[PBEsol] Pd3Si (I-4, no. 82): elastic constant C33 = 269.2 GPa, elastic constant C44 = 51.03 GPa, Poisson's ratio (Voigt–Reuss–Hill average) = 0.410
[PBEsol] Hf2NbC3 (I4/mmm, no. 139): elastic constant C33 = 621.4 GPa, elastic constant C44 = 187.1 GPa, Poisson's ratio (Voigt–Reuss–Hill average) = 0.197, speed of sound (longitudinal, polycrystalline) = 6.986 km s⁻¹, speed of sound (shear waves, polycrystal) = 4.291 km s⁻¹, θ_D^el = 619.8 K
[PBEsol] YZn2Al2 (I4/mmm, no. 139): elastic constant C33 = 142.9 GPa, elastic constant C44 = 65.88 GPa, Poisson's ratio (Voigt–Reuss–Hill average) = 0.242
[PBEsol] Ba2IrZnN (P4/mmm, no. 123): elastic constant C33 = 316.2 GPa, elastic constant C44 = 22.69 GPa, Poisson's ratio (Voigt–Reuss–Hill average) = 0.298
[PBEsol] Ni3Cu2Al (P-3m1, no. 164): elastic constant C33 = 352.9 GPa, elastic constant C44 = 68.53 GPa, Poisson's ratio (Voigt–Reuss–Hill average) = 0.314, speed of sound (longitudinal, polycrystalline) = 6.017 km s⁻¹, speed of sound (shear waves, polycrystal) = 3.132 km s⁻¹, θ_D^el = 468.4 K
[PBEsol] Hf4AuGeN2 (P-6m2, no. 187): elastic constant C33 = 323.1 GPa, elastic constant C44 = 102.2 GPa, Poisson's ratio (Voigt–Reuss–Hill average) = 0.289, speed of sound (longitudinal, polycrystalline) = 4.746 km s⁻¹, speed of sound (shear waves, polycrystal) = 2.586 km s⁻¹, θ_D^el = 346.6 K
[PBEsol] ordered Mg0.2Cd0.8O (I-4, no. 82): elastic constant C33 = 122.4 GPa, elastic constant C44 = 35.85 GPa, Poisson's ratio (Voigt–Reuss–Hill average) = 0.409, speed of sound (longitudinal, polycrystalline) = 4.760 km s⁻¹, speed of sound (shear waves, polycrystal) = 1.871 km s⁻¹, θ_D^el = 254.4 K
[PBEsol] CaPd2GeSi (I4mm, no. 107): elastic constant C33 = 171.5 GPa, elastic constant C44 = 44.29 GPa, Poisson's ratio (Voigt–Reuss–Hill average) = 0.348, speed of sound (longitudinal, polycrystalline) = 4.838 km s⁻¹, speed of sound (shear waves, polycrystal) = 2.336 km s⁻¹, θ_D^el = 300.2 K
[PBEsol] Y4Zn3Ga (R-3m, no. 166): elastic constant C33 = 137.0 GPa, elastic constant C44 = 34.31 GPa, maximum phonon frequency at Γ (simulation cell) = 164.9 cm⁻¹, Poisson's ratio (Voigt–Reuss–Hill average) = 0.264, speed of sound (longitudinal, polycrystalline) = 4.512 km s⁻¹, speed of sound (shear waves, polycrystal) = 2.556 km s⁻¹
[PBEsol] La4YIn5 (P4/mmm, no. 123): elastic constant C33 = 64.14 GPa, elastic constant C44 = 41.11 GPa, Poisson's ratio (Voigt–Reuss–Hill average) = 0.333, speed of sound (longitudinal, polycrystalline) = 3.449 km s⁻¹, speed of sound (shear waves, polycrystal) = 1.727 km s⁻¹, θ_D^el = 188.4 K
[PBEsol] Sr4CaZn (P4/mmm, no. 123): elastic constant C33 = 21.62 GPa, elastic constant C44 = 13.12 GPa, Poisson's ratio (Voigt–Reuss–Hill average) = 0.256, speed of sound (longitudinal, polycrystalline) = 3.102 km s⁻¹, speed of sound (shear waves, polycrystal) = 1.776 km s⁻¹, θ_D^el = 169.5 K
[PBEsol] CaMg4La5 (P4/mmm, no. 123): elastic constant C33 = 37.86 GPa, elastic constant C44 = 33.71 GPa, Poisson's ratio (Voigt–Reuss–Hill average) = 0.252, speed of sound (longitudinal, polycrystalline) = 3.620 km s⁻¹, speed of sound (shear waves, polycrystal) = 2.086 km s⁻¹, θ_D^el = 218.5 K
[PBEsol] ordered W2.5Mo0.5Al (P-4m2, no. 115): elastic constant C33 = 512.1 GPa, elastic constant C44 = 123.0 GPa, Poisson's ratio (Voigt–Reuss–Hill average) = 0.264, speed of sound (longitudinal, polycrystalline) = 5.596 km s⁻¹, speed of sound (shear waves, polycrystal) = 3.168 km s⁻¹, θ_D^el = 423.9 K
[PBEsol] ordered Hf0.5Ti1.5Mn (P4/mmm, no. 123): elastic constant C33 = 196.4 GPa, elastic constant C44 = 21.71 GPa, Poisson's ratio (Voigt–Reuss–Hill average) = 0.379, speed of sound (longitudinal, polycrystalline) = 5.016 km s⁻¹, speed of sound (shear waves, polycrystal) = 2.215 km s⁻¹, θ_D^el = 303.4 K
[r²SCAN] Mg3RuPd2In3 (P-62m, no. 189): elastic constant C33 = 99.78 GPa, elastic constant C44 = 40.49 GPa, Poisson's ratio (Voigt–Reuss–Hill average) = 0.337, speed of sound (longitudinal, polycrystalline) = 4.338 km s⁻¹, speed of sound (shear waves, polycrystal) = 2.152 km s⁻¹, θ_D^el = 271.8 K
[r²SCAN] Pt3B2 (R-3c, no. 167): elastic constant C33 = 270.8 GPa, elastic constant C44 = 127.8 GPa, Poisson's ratio (Voigt–Reuss–Hill average) = 0.350, speed of sound (longitudinal, polycrystalline) = 4.754 km s⁻¹, speed of sound (shear waves, polycrystal) = 2.283 km s⁻¹, θ_D^el = 331.1 K
[r²SCAN] Zr3Mn2Au (P4/mmm, no. 123): elastic constant C33 = 213.3 GPa, elastic constant C44 = 35.67 GPa, Poisson's ratio (Voigt–Reuss–Hill average) = 0.356
[PBEsol] BaFeSi3 (I4mm, no. 107): elastic constant C33 = 159.0 GPa, elastic constant C44 = 44.74 GPa, Poisson's ratio (Voigt–Reuss–Hill average) = 0.311, speed of sound (longitudinal, polycrystalline) = 5.414 km s⁻¹, speed of sound (shear waves, polycrystal) = 2.836 km s⁻¹, θ_D^el = 361.4 K
[PBEsol] HfCo2Ga (P63/mmc, no. 194): elastic constant C33 = 262.3 GPa, elastic constant C44 = 66.74 GPa, Poisson's ratio (Voigt–Reuss–Hill average) = 0.336
[PBEsol] Y3Au2Ga (P4/mmm, no. 123): elastic constant C33 = 122.5 GPa, elastic constant C44 = 41.83 GPa, Poisson's ratio (Voigt–Reuss–Hill average) = 0.319, speed of sound (longitudinal, polycrystalline) = 3.846 km s⁻¹, speed of sound (shear waves, polycrystal) = 1.984 km s⁻¹, θ_D^el = 235.1 K
[r²SCAN] Ti2PtGe2 (P4/mbm, no. 127): elastic constant C33 = 199.2 GPa, elastic constant C44 = 93.86 GPa, Poisson's ratio (Voigt–Reuss–Hill average) = 0.291, speed of sound (longitudinal, polycrystalline) = 5.377 km s⁻¹, speed of sound (shear waves, polycrystal) = 2.919 km s⁻¹, θ_D^el = 387.1 K
[PBEsol] Mg4Au3Ga (P4/mmm, no. 123): elastic constant C33 = 95.15 GPa, elastic constant C44 = 51.16 GPa, Poisson's ratio (Voigt–Reuss–Hill average) = 0.329, speed of sound (longitudinal, polycrystalline) = 3.658 km s⁻¹, speed of sound (shear waves, polycrystal) = 1.845 km s⁻¹, θ_D^el = 236.8 K
[PBEsol] ordered LaAs0.5Sb0.5 (P63/mmc, no. 194): elastic constant C33 = 109.1 GPa, elastic constant C44 = 44.56 GPa, Poisson's ratio (Voigt–Reuss–Hill average) = 0.282, speed of sound (longitudinal, polycrystalline) = 4.112 km s⁻¹, speed of sound (shear waves, polycrystal) = 2.267 km s⁻¹, θ_D^el = 238.1 K
[PBEsol] CaScCu2Ga2 (P-3m1, no. 164): elastic constant C33 = 105.1 GPa, elastic constant C44 = 32.74 GPa, Poisson's ratio (Voigt–Reuss–Hill average) = 0.231, speed of sound (longitudinal, polycrystalline) = 5.003 km s⁻¹, speed of sound (shear waves, polycrystal) = 2.958 km s⁻¹, θ_D^el = 372.3 K
[PBEsol] CaPd4Bi2 (P42/mnm, no. 136): elastic constant C33 = 165.1 GPa, elastic constant C44 = 32.93 GPa, Poisson's ratio (Voigt–Reuss–Hill average) = 0.393
[PBEsol] CsNaCd2Sb2 (P-3m1): elastic constant C33 = 29.12 GPa, elastic constant C44 = 13.55 GPa, Poisson's ratio (Voigt–Reuss–Hill average) = 0.251, speed of sound (longitudinal, polycrystalline) = 2.938 km s⁻¹, speed of sound (shear waves, polycrystal) = 1.694 km s⁻¹, θ_D^el = 177.3 K
[PBEsol] TlHgInBr6 (P312, no. 149): elastic constant C33 = 15.93 GPa, elastic constant C44 = 7.09 GPa, maximum phonon frequency at Γ (simulation cell) = 172.7 cm⁻¹, Poisson's ratio (Voigt–Reuss–Hill average) = 0.370, speed of sound (longitudinal, polycrystalline) = 2.127 km s⁻¹, speed of sound (shear waves, polycrystal) = 0.966 km s⁻¹
[PBEsol] RbCdInI6 (P312, no. 149): elastic constant C33 = 9.01 GPa, elastic constant C44 = 4.34 GPa, maximum phonon frequency at Γ (simulation cell) = 148.2 cm⁻¹, Poisson's ratio (Voigt–Reuss–Hill average) = 0.340, speed of sound (longitudinal, polycrystalline) = 1.874 km s⁻¹, speed of sound (shear waves, polycrystal) = 0.922 km s⁻¹
[PBEsol] Zr4AuGaN2 (P-6m2, no. 187): elastic constant C33 = 276.1 GPa, elastic constant C44 = 66.79 GPa, Poisson's ratio (Voigt–Reuss–Hill average) = 0.308, speed of sound (longitudinal, polycrystalline) = 5.505 km s⁻¹, speed of sound (shear waves, polycrystal) = 2.897 km s⁻¹, θ_D^el = 383.4 K
[GFN1-xTB (tight binding)] NbMo3S4Se4 (P-6m2, no. 187) (remark: doubtful: it relaxed to a cell whose proportions differ from the given one's by over 8%): elastic constant C33 = 86.68 GPa, elastic constant C44 = 5.13 GPa, Poisson's ratio (Voigt–Reuss–Hill average) = 0.323
[HSE06] Ta5AlSi2 (I4/mcm, no. 140): elastic constant C33 = 398.1 GPa, elastic constant C44 = 150.0 GPa, Poisson's ratio (Voigt–Reuss–Hill average) = 0.222
[PBEsol] WPd4 (I4/m, no. 87): elastic constant C33 = 334.5 GPa, elastic constant C44 = 133.7 GPa, Poisson's ratio (Voigt–Reuss–Hill average) = 0.327, speed of sound (longitudinal, polycrystalline) = 5.180 km s⁻¹, speed of sound (shear waves, polycrystal) = 2.629 km s⁻¹, θ_D^el = 359.5 K